{"compound": "ring species C(CH3)(Si)CHCHCHCH adsorbed on HfSi(210) with Si as the outermost layer (b axis shortest, a axis longest)", "method": "rev-vdW-DF2", "remark": "some starts fell apart, so it may be short-lived", "adsorbate net charge from Bader charge analysis [e]": -0.55, "change in work function due to adsorption of one adsorbate per 1.07 nm² [eV]": -0.44, "highest harmonic wavenumber of the adsorbate [cm^-1]": 3133}
{"compound": "SiH3 adsorbed on Si-terminated CoSi2(111) precovered with 3.4 acac per nm²", "system": "1.49 nm² cell, acac: acetylacetonate", "method": "rev-vdW-DF2", "remark": "the surface itself rearranges; the layer rearranges into a higher form than its reference, and a lower one may exist; the layer has a lower arrangement that the search missed", "adsorbate net charge from Bader charge analysis [e]": -0.27, "change in work function due to adsorption [eV]": -0.22, "highest harmonic wavenumber of the adsorbate [cm^-1]": 2164}
{"compound": "SiMe3Cl adsorbed on β-Si3N4(10-10) with 4.5 NH2 and 4.5 NH per nm²", "system": "coverage 0.76 per nm², intact", "method": "r2SCAN+rVV10", "Q_Bader(adsorbate), net [e]": -0.01, "change in vacuum level on adsorption [eV]": 0.18}
{"compound": "SiHCl2 adsorbed on Si-terminated MnP-type RhSi(011) (axes b < a < c) precovered with 4.4 CH2CHCH2 per nm²", "system": "1.58 nm² cell", "method": "rev-vdW-DF2", "remark": "the layer rearranges into a higher form than its reference, and a lower one may exist", "adsorbate net charge from Bader charge analysis [e]": 0.05, "change in work function due to adsorption [eV]": 0.15, "highest harmonic wavenumber of the adsorbate [cm^-1]": 1510}